At the DFT (PBEsol) level, cadmium cyanamide (CdCN$_2$) (R$\bar{3}$m) shows a bulk modulus of 98 GPa.
At the r2SCAN meta-GGA level, Ag$_8$Al$_7$TaO$_{16}$ (P$\bar{3}$m1) shows a bulk modulus of 142 GPa.
At the r2SCAN meta-GGA level, lithium metavanadate (LiVO$_3$) (P$\bar{1}$) shows a bulk modulus of 46 GPa.
At the r2SCAN meta-GGA level, MgTi$_3$N$_4$ (Pm$\bar{3}$m) shows a bulk modulus of 270 GPa.